Simulation summary

## HfSnGeSiO8 (space group I-4), 1 + 1 superlattice
GGA-PBEsol results
volume: 10 Å3/atom

## MgZnPI (space group Pm), 3 + 3 superlattice
SevenNet-l3i5 (machine-learned potential) results
volume: 28 Å3/atom

## WS2, sheet, two layers, parallel, S over W
revPBE results
calculated direct band gap: 1.855 eV

## Ge3Sn (space group P3m1)
GGA-PBEsol results
calculated band gap Eg: 0.0 eV

## BaSrTiSnO6 (space group P4mm), 1 + 1 superlattice
GGA-PBEsol results
formation energy per atom: -2.7 eV atom⁻¹

## SnSeTe, sheet, two layers, parallel, Te over Sn
DFT-LDA results
remark: doubtful
workfunction: 5.4 eV

## YNbN2Se (space group P-6m2)
PET-MAD-S 1.6 (machine-learned potential) results
volume: 16 Å3/atom

## hafnium zirconium nitride HfZrN (space group Cmmm), 1 + 1 superlattice
GGA-PBE results
mean density of states in a window of roughly ±0.4 eV centred on EF: 0.456 states/eV per atom

## gallium(II) sulfide, sheet, two layers, parallel, S over S
SCAN results
EA: 3.8 eV

## WTe2, sheet, two layers, parallel, Te over W
rev-vdW-DF2 results
cell parameter a: 3.539 Å
nearest-neighbor distance averaged over all atoms: 2.733 Å
thickness d from the bottommost to the topmost atom: 10.80 Å
distance between the centres of the two layers: 7.167 Å

## Ru-Ir-Co-Ni compound Ru4Ir2CoNi (space group P4/mmm), 1 + 1 superlattice
GGA-PBE results
formation energy per atom: 0.1 eV atom⁻¹

## cobalt nickel silicide CoNiSi4 (space group P4/mmm)
GGA-PBE results
calculated band gap Eg: 0.0 eV

## tantalum diselenide, sheet, two layers, turned 180°, Se over Ta
PBE+D3(BJ) results
mean density of states in a window of roughly ±0.2 eV centred on EF: 0.803 states/eV per atom
binding energy per unit area between the two layers: 0.531 J/m2

## LaYCl6 (space group P-6)
HSE06 hybrid DFT results
calculated band gap Eg: 5.5 eV

## Ge4S3Se4Te (space group P3m1)
r2SCAN+D3(BJ) results
mean density of states in a window of roughly ±0.4 eV centred on EF: 0.278 states/eV per atom

## FeI2, sheet
r2SCAN meta-GGA results
remark: doubtful: it includes the strain energy of another functional's geometry
formation energy per atom: -0.4 eV atom⁻¹